r²SCAN ΔSCF on r²SCAN+rVV10 geometries run on bare GaN(101̄0) surface, N atom (bonded to N and O) of intact adsorbed N2O, coverage 1.01 per nm² (remark: not checked against measurements) finished: initial-state part of the N 1s shift (relative to N bonded to N and O in gaseous N2O) = -3.72 eV